gaseous Ru(dmbd)(CO)2, name: dicarbonyl(2,3-dimethylbutadiene)ruthenium / binary-encounter-Bethe (BEB) theory on Hartree-Fock orbitals with an ωB97M-V threshold (remark: not checked against measurements; Hartree-Fock's electronic state may differ from DFT's) / total electron-impact ionization cross section at 50 eV 22.7 Å² / total electron-impact ionization cross section at 70 eV 24.5 Å² / total electron-impact ionization cross section at 100 eV 24.3 Å² / total electron-impact ionization cross section at 200 eV 19.9 Å² / total electron-impact ionization cross section at 500 eV 11.9 Å² / total electron-impact ionization cross section at 1000 eV 7.31 Å²
gaseous MoCp(allyl), name: (allyl)(cyclopentadienyl)molybdenum / binary-encounter-Bethe (BEB) theory on Hartree-Fock orbitals with an ωB97M-V threshold (remark: not checked against measurements; Hartree-Fock's electronic state may differ from DFT's; a ground state's spin is unsure) / total electron-impact ionization cross section at 50 eV 23.0 Å² / total electron-impact ionization cross section at 70 eV 24.1 Å² / total electron-impact ionization cross section at 100 eV 23.3 Å² / total electron-impact ionization cross section at 200 eV 18.3 Å² / total electron-impact ionization cross section at 500 eV 10.7 Å² / total electron-impact ionization cross section at 1000 eV 6.47 Å²
gaseous Hf(OEt), name: ethoxohafnium / binary-encounter-Bethe (BEB) theory on Hartree-Fock orbitals with an ωB97M-V threshold (remark: not checked against measurements; its ionization threshold is unsure; Hartree-Fock's electronic state may differ from DFT's) / total electron-impact ionization cross section at 50 eV 12.6 Å² / total electron-impact ionization cross section at 70 eV 12.8 Å² / total electron-impact ionization cross section at 100 eV 12.2 Å² / total electron-impact ionization cross section at 200 eV 9.43 Å² / total electron-impact ionization cross section at 500 eV 5.49 Å² / total electron-impact ionization cross section at 1000 eV 3.32 Å²
gaseous InH2(NEtMe), name: (ethylmethylamido)dihydridoindium / binary-encounter-Bethe (BEB) theory on Hartree-Fock orbitals with an ωB97M-V threshold (remark: not checked against measurements) / total electron-impact ionization cross section at 50 eV 14.5 Å² / total electron-impact ionization cross section at 70 eV 15.4 Å² / total electron-impact ionization cross section at 100 eV 15.0 Å² / total electron-impact ionization cross section at 200 eV 12.1 Å² / total electron-impact ionization cross section at 500 eV 7.23 Å² / total electron-impact ionization cross section at 1000 eV 4.43 Å²
gaseous Bi(NMe2), name: (dimethylamido)bismuth / binary-encounter-Bethe (BEB) theory on Hartree-Fock orbitals with an ωB97M-V threshold (remark: not checked against measurements; its ionization threshold is unsure; a ground state's spin is unsure) / total electron-impact ionization cross section at 50 eV 12.5 Å² / total electron-impact ionization cross section at 70 eV 12.8 Å² / total electron-impact ionization cross section at 100 eV 12.1 Å² / total electron-impact ionization cross section at 200 eV 9.23 Å² / total electron-impact ionization cross section at 500 eV 5.26 Å² / total electron-impact ionization cross section at 1000 eV 3.15 Å²
gaseous Si(NEt2), name: (diethylamido)silicon / binary-encounter-Bethe (BEB) theory on Hartree-Fock orbitals with an ωB97M-V threshold (remark: not checked against measurements) / total electron-impact ionization cross section at 50 eV 16.0 Å² / total electron-impact ionization cross section at 70 eV 16.6 Å² / total electron-impact ionization cross section at 100 eV 15.9 Å² / total electron-impact ionization cross section at 200 eV 12.3 Å² / total electron-impact ionization cross section at 500 eV 7.09 Å² / total electron-impact ionization cross section at 1000 eV 4.27 Å²
gaseous Si(NH3), name: amminesilicon / binary-encounter-Bethe (BEB) theory on Hartree-Fock orbitals with an ωB97M-V threshold (remark: not checked against measurements) / total electron-impact ionization cross section at 50 eV 8.66 Å² / total electron-impact ionization cross section at 70 eV 8.30 Å² / total electron-impact ionization cross section at 100 eV 7.48 Å² / total electron-impact ionization cross section at 200 eV 5.39 Å² / total electron-impact ionization cross section at 500 eV 2.96 Å² / total electron-impact ionization cross section at 1000 eV 1.75 Å²
gaseous Co(iPr-amd), name: (N,N'-diisopropylacetamidinato)cobalt / binary-encounter-Bethe (BEB) theory on Hartree-Fock orbitals with an ωB97M-V threshold (remark: not checked against measurements; Hartree-Fock's electronic state may differ from DFT's) / total electron-impact ionization cross section at 50 eV 24.7 Å² / total electron-impact ionization cross section at 70 eV 26.5 Å² / total electron-impact ionization cross section at 100 eV 26.1 Å² / total electron-impact ionization cross section at 200 eV 21.3 Å² / total electron-impact ionization cross section at 500 eV 12.8 Å² / total electron-impact ionization cross section at 1000 eV 7.89 Å²
gaseous Y(MeCp), name: (methylcyclopentadienyl)yttrium / binary-encounter-Bethe (BEB) theory on Hartree-Fock orbitals with an ωB97M-V threshold (remark: not checked against measurements; Hartree-Fock's electronic state may differ from DFT's; a ground state's spin is unsure) / total electron-impact ionization cross section at 50 eV 19.1 Å² / total electron-impact ionization cross section at 70 eV 19.2 Å² / total electron-impact ionization cross section at 100 eV 18.1 Å² / total electron-impact ionization cross section at 200 eV 13.8 Å² / total electron-impact ionization cross section at 500 eV 7.93 Å² / total electron-impact ionization cross section at 1000 eV 4.77 Å²
gaseous PtMe(cod), name: (1,5-cyclooctadiene)(methyl)platinum / binary-encounter-Bethe (BEB) theory on Hartree-Fock orbitals with an ωB97M-V threshold (remark: not checked against measurements; Hartree-Fock's electronic state may differ from DFT's) / total electron-impact ionization cross section at 50 eV 26.8 Å² / total electron-impact ionization cross section at 70 eV 28.4 Å² / total electron-impact ionization cross section at 100 eV 27.7 Å² / total electron-impact ionization cross section at 200 eV 22.0 Å² / total electron-impact ionization cross section at 500 eV 13.0 Å² / total electron-impact ionization cross section at 1000 eV 7.87 Å²
gaseous Ge(OMe), name: methoxogermanium / binary-encounter-Bethe (BEB) theory on Hartree-Fock orbitals with an ωB97M-V threshold (remark: not checked against measurements) / total electron-impact ionization cross section at 50 eV 7.82 Å² / total electron-impact ionization cross section at 70 eV 8.08 Å² / total electron-impact ionization cross section at 100 eV 7.73 Å² / total electron-impact ionization cross section at 200 eV 6.02 Å² / total electron-impact ionization cross section at 500 eV 3.50 Å² / total electron-impact ionization cross section at 1000 eV 2.11 Å²
gaseous MoO(OMe), name: methoxooxomolybdenum / binary-encounter-Bethe (BEB) theory on Hartree-Fock orbitals with an ωB97M-V threshold (remark: not checked against measurements; Hartree-Fock's electronic state may differ from DFT's) / total electron-impact ionization cross section at 50 eV 9.11 Å² / total electron-impact ionization cross section at 70 eV 9.91 Å² / total electron-impact ionization cross section at 100 eV 9.93 Å² / total electron-impact ionization cross section at 200 eV 8.29 Å² / total electron-impact ionization cross section at 500 eV 5.07 Å² / total electron-impact ionization cross section at 1000 eV 3.13 Å²
gaseous MoEt, name: ethylmolybdenum / binary-encounter-Bethe (BEB) theory on Hartree-Fock orbitals with an ωB97M-V threshold (remark: not checked against measurements; Hartree-Fock's electronic state may differ from DFT's) / total electron-impact ionization cross section at 50 eV 11.8 Å² / total electron-impact ionization cross section at 70 eV 12.1 Å² / total electron-impact ionization cross section at 100 eV 11.5 Å² / total electron-impact ionization cross section at 200 eV 8.95 Å² / total electron-impact ionization cross section at 500 eV 5.19 Å² / total electron-impact ionization cross section at 1000 eV 3.13 Å²
gaseous Ti(OiPr)2, name: diisopropoxotitanium / binary-encounter-Bethe (BEB) theory on Hartree-Fock orbitals with an ωB97M-V threshold (remark: not checked against measurements; Hartree-Fock's electronic state may differ from DFT's) / total electron-impact ionization cross section at 50 eV 20.7 Å² / total electron-impact ionization cross section at 70 eV 22.3 Å² / total electron-impact ionization cross section at 100 eV 22.1 Å² / total electron-impact ionization cross section at 200 eV 18.0 Å² / total electron-impact ionization cross section at 500 eV 10.8 Å² / total electron-impact ionization cross section at 1000 eV 6.58 Å²
gaseous Fe(allyl), name: (allyl)iron / binary-encounter-Bethe (BEB) theory on Hartree-Fock orbitals with an ωB97M-V threshold (remark: not checked against measurements; Hartree-Fock's electronic state may differ from DFT's; a ground state's spin is unsure) / total electron-impact ionization cross section at 50 eV 10.8 Å² / total electron-impact ionization cross section at 70 eV 11.1 Å² / total electron-impact ionization cross section at 100 eV 10.8 Å² / total electron-impact ionization cross section at 200 eV 8.63 Å² / total electron-impact ionization cross section at 500 eV 5.22 Å² / total electron-impact ionization cross section at 1000 eV 3.22 Å²
gaseous AsH(NH2), name: amidohydridoarsenic / binary-encounter-Bethe (BEB) theory on Hartree-Fock orbitals with an ωB97M-V threshold (remark: not checked against measurements) / total electron-impact ionization cross section at 50 eV 6.93 Å² / total electron-impact ionization cross section at 70 eV 7.06 Å² / total electron-impact ionization cross section at 100 eV 6.65 Å² / total electron-impact ionization cross section at 200 eV 5.05 Å² / total electron-impact ionization cross section at 500 eV 2.87 Å² / total electron-impact ionization cross section at 1000 eV 1.71 Å²
gaseous HfCl2(OEt), name: dichloro(ethoxo)hafnium / binary-encounter-Bethe (BEB) theory on Hartree-Fock orbitals with an ωB97M-V threshold (remark: not checked against measurements; Hartree-Fock's electronic state may differ from DFT's) / total electron-impact ionization cross section at 50 eV 15.7 Å² / total electron-impact ionization cross section at 70 eV 16.7 Å² / total electron-impact ionization cross section at 100 eV 16.3 Å² / total electron-impact ionization cross section at 200 eV 12.9 Å² / total electron-impact ionization cross section at 500 eV 7.61 Å² / total electron-impact ionization cross section at 1000 eV 4.61 Å²
gaseous Mo(N2), name: (dinitrogen)molybdenum / binary-encounter-Bethe (BEB) theory on Hartree-Fock orbitals with an ωB97M-V threshold (remark: not checked against measurements; Hartree-Fock's electronic state may differ from DFT's) / total electron-impact ionization cross section at 50 eV 8.72 Å² / total electron-impact ionization cross section at 70 eV 8.95 Å² / total electron-impact ionization cross section at 100 eV 8.61 Å² / total electron-impact ionization cross section at 200 eV 6.84 Å² / total electron-impact ionization cross section at 500 eV 4.06 Å² / total electron-impact ionization cross section at 1000 eV 2.48 Å²
gaseous RuCp, name: (cyclopentadienyl)ruthenium / binary-encounter-Bethe (BEB) theory on Hartree-Fock orbitals with an ωB97M-V threshold (remark: not checked against measurements; Hartree-Fock's electronic state may differ from DFT's) / total electron-impact ionization cross section at 50 eV 17.1 Å² / total electron-impact ionization cross section at 70 eV 17.9 Å² / total electron-impact ionization cross section at 100 eV 17.3 Å² / total electron-impact ionization cross section at 200 eV 13.8 Å² / total electron-impact ionization cross section at 500 eV 8.11 Å² / total electron-impact ionization cross section at 1000 eV 4.92 Å²
gaseous As(NH2), name: amidoarsenic / binary-encounter-Bethe (BEB) theory on Hartree-Fock orbitals with an ωB97M-V threshold (remark: not checked against measurements; a ground state's spin is unsure) / total electron-impact ionization cross section at 50 eV 6.57 Å² / total electron-impact ionization cross section at 70 eV 6.66 Å² / total electron-impact ionization cross section at 100 eV 6.26 Å² / total electron-impact ionization cross section at 200 eV 4.74 Å² / total electron-impact ionization cross section at 500 eV 2.69 Å² / total electron-impact ionization cross section at 1000 eV 1.61 Å²
gaseous VBr, name: vanadium monobromide / binary-encounter-Bethe (BEB) theory on Hartree-Fock orbitals with an ωB97M-V threshold (remark: not checked against measurements; its ionization threshold is unsure; Hartree-Fock's electronic state may differ from DFT's) / total electron-impact ionization cross section at 50 eV 8.44 Å² / total electron-impact ionization cross section at 70 eV 8.38 Å² / total electron-impact ionization cross section at 100 eV 7.81 Å² / total electron-impact ionization cross section at 200 eV 5.95 Å² / total electron-impact ionization cross section at 500 eV 3.44 Å² / total electron-impact ionization cross section at 1000 eV 2.08 Å²
gaseous ZnEt2(NCMe), name: (acetonitrile)diethylzinc / binary-encounter-Bethe (BEB) theory on Hartree-Fock orbitals with an ωB97M-V threshold (remark: not checked against measurements) / total electron-impact ionization cross section at 50 eV 19.4 Å² / total electron-impact ionization cross section at 70 eV 20.7 Å² / total electron-impact ionization cross section at 100 eV 20.3 Å² / total electron-impact ionization cross section at 200 eV 16.4 Å² / total electron-impact ionization cross section at 500 eV 9.95 Å² / total electron-impact ionization cross section at 1000 eV 6.16 Å²
gaseous HfCl2(NH3), name: amminedichlorohafnium / binary-encounter-Bethe (BEB) theory on Hartree-Fock orbitals with an ωB97M-V threshold (remark: not checked against measurements; Hartree-Fock's electronic state may differ from DFT's; spin-contaminated) / total electron-impact ionization cross section at 50 eV 14.6 Å² / total electron-impact ionization cross section at 70 eV 14.9 Å² / total electron-impact ionization cross section at 100 eV 14.1 Å² / total electron-impact ionization cross section at 200 eV 10.8 Å² / total electron-impact ionization cross section at 500 eV 6.19 Å² / total electron-impact ionization cross section at 1000 eV 3.72 Å²
gaseous Rh(C5Me5), name: (pentamethylcyclopentadienyl)rhodium / binary-encounter-Bethe (BEB) theory on Hartree-Fock orbitals with an ωB97M-V threshold (remark: not checked against measurements; Hartree-Fock's electronic state may differ from DFT's) / total electron-impact ionization cross section at 50 eV 29.8 Å² / total electron-impact ionization cross section at 70 eV 31.3 Å² / total electron-impact ionization cross section at 100 eV 30.4 Å² / total electron-impact ionization cross section at 200 eV 24.1 Å² / total electron-impact ionization cross section at 500 eV 14.2 Å² / total electron-impact ionization cross section at 1000 eV 8.59 Å²